Calculated properties

## amorphous InGaZnO4 of low density (5.24 g/cm³), O atom (of a hydroxyl; neighbours Zn at 2.03 Å (which has 4 O), Zn at 2.08 Å (4 O), Zn at 2.10 Å (4 O); H at 0.966 Å; 0.97 Å from the defect) at interstitial H (charge +1; as a hydroxyl; nearest metals Zn at 2.7 Å, Zn at 2.7 Å, Zn at 2.7 Å, Zn at 3.5 Å and In at 3.8 Å)
LAK with a full core hole on r2SCAN geometries results
remark: such values missed their lab check; a learned potential made the glass
O K-edge absorption onset shift relative to the same atom without the defect: 2.34 eV
shift in the center of gravity of the O K-edge absorption relative to the same atom without the defect: 1.06 eV

## In-Ga-Zn oxide (amorphous, 2:3:1 metal atomic ratio), O atom (neighbours Ga at 1.87 Å (which has 4 O), Ga at 1.88 Å (4 O), Ga at 1.92 Å (4 O); 2.9 Å from the defect) at an O vacancy (charge 0; the missing O was bonded to 1 In and 2 Ga; nearest metals Ga at 1.6 Å, In at 1.7 Å, Ga at 2.8 Å, Ga at 3.2 Å and Ga at 3.6 Å)
r2SCAN with a full core hole results
remark: such values missed their lab check; a learned potential made the glass; includes a lasting rearrangement of the glass
O K-edge absorption onset shift relative to the same atom without the defect: 0.52 eV
shift in the center of gravity of the O K-edge absorption relative to the same atom without the defect: 0.15 eV

## In-Ga-Zn oxide (amorphous, 2:1:3 metal atomic ratio), O atom (neighbours Zn at 1.91 Å (which has 4 O), In at 2.06 Å (5 O), In at 2.14 Å (4 O); 3.15 Å from the defect) at an O vacancy (charge 0; the missing O was bonded to 1 In and 3 Zn; nearest metals In at 1.4 Å, Zn at 1.9 Å, Zn at 2.0 Å, Zn at 2.2 Å and Zn at 3.2 Å)
r2SCAN with half a core hole results
remark: such values missed their lab check; a learned potential made the glass
O K-edge absorption onset shift relative to the same atom without the defect: -0.80 eV
shift in the center of gravity of the O K-edge absorption relative to the same atom without the defect: -0.08 eV

## amorphous ternary oxide containing indium and gallium in a mole ratio of 3 to 1, O atom (neighbours Ga at 1.86 Å (which has 4 O), In at 2.09 Å (5 O), In at 2.22 Å (5 O); 2.57 Å from the defect) at an O vacancy (charge 0; the missing O was bonded to 3 In and 1 Ga; nearest metals Ga at 1.6 Å, In at 2.0 Å, In at 2.3 Å, In at 2.7 Å and Ga at 3.4 Å)
r2SCAN with a full core hole results
remark: such values missed their lab check; a learned potential made the glass; it may ionize in a larger cell
O K-edge absorption onset shift relative to the same atom without the defect: -0.43 eV
shift in the center of gravity of the O K-edge absorption relative to the same atom without the defect: -0.08 eV

## amorphous Ga-Zn oxide (Ga:Zn = 1:1), O atom (of a hydroxyl; neighbours Ga at 1.83 Å (which has 4 O), Zn at 2.00 Å (4 O); H at 1.035 Å; 1.04 Å from the defect) at interstitial H (charge +1; as a hydroxyl; nearest metals Ga at 2.3 Å, Zn at 2.3 Å, Ga at 2.4 Å, Ga at 2.6 Å and Zn at 2.8 Å)
r2SCAN with a full core hole results
remark: such values missed their lab check; a learned potential made the glass
O K-edge absorption onset shift relative to the same atom without the defect: 1.72 eV
shift in the center of gravity of the O K-edge absorption relative to the same atom without the defect: 0.95 eV

## amorphous Ga-Zn oxide (Ga:Zn = 2:1), O atom (neighbours Zn at 1.86 Å (which has 3 O), Ga at 1.90 Å (4 O), Ga at 1.90 Å (4 O); 3.92 Å from the defect) at an O vacancy (charge +2; the missing O was bonded to 2 Ga and 1 Zn; nearest metals Ga at 2.0 Å, Ga at 2.3 Å, Zn at 2.5 Å, Ga at 3.1 Å and Ga at 3.4 Å)
r2SCAN with a full core hole results
remark: such values missed their lab check; a learned potential made the glass; includes a lasting rearrangement of the glass
O K-edge absorption onset shift relative to the same atom without the defect: 0.04 eV
shift in the center of gravity of the O K-edge absorption relative to the same atom without the defect: -0.19 eV

## amorphous ternary oxide containing indium and zinc in a mole ratio of 1 to 2, O atom (neighbours Zn at 1.90 Å (which has 4 O), Zn at 1.91 Å (4 O), Zn at 1.92 Å (4 O); 2.16 Å from the defect) at an O vacancy (charge 0; the missing O was bonded to 2 In and 2 Zn; nearest metals Zn at 2.1 Å, Zn at 2.2 Å, In at 2.3 Å, In at 2.6 Å and Zn at 3.3 Å)
r2SCAN with a full core hole results
remark: such values missed their lab check; a learned potential made the glass
O K-edge absorption onset shift relative to the same atom without the defect: -0.53 eV
shift in the center of gravity of the O K-edge absorption relative to the same atom without the defect: -0.07 eV